Calculated properties

Within r2SCAN, Cu2HgSiS4 (#121) is found to have a Hg quadrupolar coupling magnitude of 155 MHz and a highest zero-field quadrupole resonance frequency of the Hg nuclei of 77.3 MHz.

Conduction electrons in jeremejevite Al6(BO3)5F3 was studied in HSE06 with spin–orbit coupling, where its Seebeck coefficient S at T = 600 K and doping concentration 1e+21 cm⁻³ equals -21 μV K⁻¹.

Within r2SCAN, Co3Pt2 (#43) is found to have an electric field gradient (EFG) Vzz at platinum nuclei of -4.44 ×10²¹ V/m² and a Pt-site field-gradient asymmetry parameter of 0.29.

Within r2SCAN, the 197Au Mössbauer effect in ZrPd6Au (#123) is found to have a Mössbauer quadrupole splitting of gold of 0.17 mm/s, an electric field gradient (EFG) Vzz at gold nuclei of 1.62 ×10²¹ V/m² and an Au-site field-gradient asymmetry parameter of 0.00.

GaN covered by a-Al0.9Hf0.1O1.13N0.28 was studied in r2SCAN with hybrid band edges (remark: a learned potential made the glass; this method missed its lab check), where its VBO (GaN relative to Al0.9Hf0.1O1.13N0.28) equals 0.67 eV.

Y2Ru3Ga (#166) was studied in r2SCAN with spin–orbit coupling, where its μ_orb of Ru (spins ∥ c) equals 0.050 Bohr magnetons, its μ_orb of Ga (spins ∥ c) equals 0.001 Bohr magnetons, its local orbital moment on Y for spin quantisation along the a axis equals -0.008 Bohr magnetons, its local orbital moment on Ru for spin quantisation along the a axis equals 0.052 Bohr magnetons and its local orbital moment on Ga for spin quantisation along the a axis equals -0.004 Bohr magnetons.

RbKHgF6 (#156) was studied in r2SCAN, where its electric field gradient (EFG) Vzz at mercury nuclei equals 5.86 ×10²¹ V/m², its Hg-site field-gradient asymmetry parameter equals 0.03, its Hg quadrupolar coupling magnitude equals 54.8 MHz and its highest zero-field quadrupole resonance frequency of the Hg nuclei equals 27.4 MHz.

Within r2SCAN with spin–orbit coupling, VNi4Pt4 (#139) is found to have a magnetocrystalline anisotropy energy per unit volume of -0.86 MJ/m³ and a magnetic anisotropy ΔE of -0.13 meV per magnetic atom.

BiCm3O3 (#12) was studied in r2SCAN shifted to the HSE06 gap, where its direct absorption edge (α = 1 μm⁻¹) equals 0.76 eV.

Within r2SCAN with HSE06 band edges, Si on the Sn site in BaSnSi3O9 (#188) (under the most favorable growth conditions for the defect) is found to have a charge-state +1 formation energy (EF at the VB maximum) of -0.34 eV and a charge-state 0 formation energy (EF at the VB maximum) of 0.79 eV.

Within r2SCAN with spin–orbit coupling, Hf6Zr2Fe (#189) is found to have a magnetocrystalline anisotropy energy per unit volume of 0.17 MJ/m³ and a magnetic anisotropy ΔE of 0.21 meV per magnetic atom.

SrCa2Ge (#63) was studied in r2SCAN, where its maximum ρλ over the transport axes equals 232 ×10⁻¹⁶ Ω m² and its transport spin polarisation equals 45 %.

LiFe2Br8 (#2) was studied in r2SCAN+U+rVV10 shifted to the HSE06 gap, where its n(589 nm) at 31° from the b axis equals 1.93, its refractive index n for 589 nm light polarised at 23° to the c axis equals 2.02 and its n(589 nm) at 27° from the a axis equals 2.46.

W on the Ta site in LaTa3O9 (#12) (Wyckoff 4i, x = 0.25, y = 0, z = 0.73, growth conditions giving the defect its lowest formation energy) was studied in r2SCAN with HSE06 band edges (remark: further charges may be stable), where its defect formation enthalpy with the Fermi energy at midgap equals -1.06 eV.

ordered Sn0.25Ge0.25Si0.5 (#122) was studied in r2SCAN, where its n (E ⊥ c) equals 3.777 and its refractive index for polarisation parallel to the c-axis equals 3.762.

Ag2SnTe3 (#36) was studied in r2SCAN+rVV10, where its rms displacement of Ag along the a axis at 298 K equals 0.198 Å, its rms displacement of Ag along the b axis at 298 K equals 0.210 Å, its rms thermal displacement of Ag atoms parallel to c at 298 K equals 0.204 Å, its rms displacement of Sn along the a axis at 298 K equals 0.134 Å, its rms displacement of Sn along the b axis at 298 K equals 0.133 Å and its rms thermal displacement of Sn atoms parallel to c at 298 K equals 0.128 Å.

C12H14N2O2S4 (#14) was studied in r2SCAN+rVV10 shifted to the HSE06 gap, where its coefficient of direct absorption for 589 nm light equals 11 per μm.

Within r2SCAN, Zr4Ir (#87) is found to have an electric field gradient (EFG) Vzz at iridium nuclei of 9.89 ×10²¹ V/m² and an Ir-site field-gradient asymmetry parameter of 0.00.

Y2Ir6B (#225) was studied in r2SCAN, where its electric field gradient (EFG) Vzz at iridium nuclei equals -9.67 ×10²¹ V/m², its Ir-site field-gradient asymmetry parameter equals 0.00, its Ir quadrupolar coupling magnitude equals 191 MHz and its highest zero-field quadrupole resonance frequency of the Ir nuclei equals 95.4 MHz.

Mg4MnTe5 (#82) was studied in r2SCAN+rVV10, where its one-dimensional rms displacement of Mg atoms at 298 K equals 0.142 Å, its one-dimensional rms displacement of Mn atoms at 298 K equals 0.139 Å and its one-dimensional rms displacement of Te atoms at 298 K equals 0.130 Å.

Within r2SCAN+rVV10 shifted to the HSE06 gap, Cs2CuI8 (#2) is found to have a RI at 589 nm of 2.42.

Within r2SCAN with spin–orbit coupling, FeCo4Ni4 (#139) is found to have a magnetocrystalline anisotropy energy per unit volume of 1.01 MJ/m³, a magnetic anisotropy ΔE of 0.068 meV per magnetic atom, a magnetocrystalline anisotropy field μ₀H_A of 1.6 T, a magnetic hardness parameter of 0.73 and a BH_max limit of 472 kJ/m³.

Fr2MoF5 (#123) was studied in r2SCAN with spin–orbit coupling, where its μ_orb of Mo (spins ∥ c) equals -0.061 Bohr magnetons and its local orbital moment on Mo for spin quantisation along the a axis equals -0.070 Bohr magnetons.

LaRu2Si2 (#139) was studied in r2SCAN, where its lowest plasmon energy ħω_pl equals 15.28 eV and its width of the hyperbolic region equals 0.00 eV.